Calculated properties

compound	system	theory	remark	principal ⁵⁷Fe hyperfine value (smallest in size) [MHz]	principal ⁵⁷Fe hyperfine value (middle in size) [MHz]	principal ⁵⁷Fe hyperfine value (largest in size) [MHz]	core-polarization part of the isotropic ⁵⁷Fe hyperfine coupling [MHz]
4H-SiC	Fe_Si, 4H polytype, charge 0, spin 2, on the hexagonal site of Si, about Cs symmetry, nucleus: Fe with 4 C at 1.98 Å, part of the defect and with the most spin	hybrid DFT (HSE06)	transition-metal guests' couplings missed their lab check; the orbital term is left out, and may be large	-6.16	-9.51	-13.9	-29.1